Q: What does r2SCAN+rVV10 give for a Br atom (bonded to 3 Cu of the surface; one of 2 alike) of reacted Br2 (split into 2 × Br (on Cu)) on clean Cu(111) surface (coverage 1.14 per nm²) (remark: other products may be lower)?
A: The shortest Br(adsorbate)–Cu(surface) bond length is 2.48 Å, the Br-Cu bond length to surface (max) is 2.52 Å and the height along the surface normal, measured from the adsorbate-free slab's topmost heavy atom is 2.0 Å.